DFT-LDA gives RbAsF6 (R-3) a mean high-frequency relative permittivity of 2.042, a directionally averaged long-wavelength refractive index of 1.429 and a linear birefringence (e-ray index minus o-ray index) of 0.012.
GGA-PBEsol gives CsPbIClBr (Pmmm) (remark: doubtful) a mean high-frequency relative permittivity of 4.381 and a directionally averaged long-wavelength refractive index of 2.093.
GGA-PBE predicts that zinc-blende aluminum arsenide has a mean high-frequency relative permittivity of 9.592, a directionally averaged long-wavelength refractive index of 3.097 and a linear birefringence (e-ray index minus o-ray index) of 0.000. Measurements on it find an electronic permittivity of 8.2 (zinc-blende) and a refractive index of 3 (at 827 nm, at about 1.5 eV).
GGA-PBEsol gives cubic BaZrO3 (Pm-3m) a mean high-frequency relative permittivity of 4.938. Experimentally, it has an electronic permittivity of 4.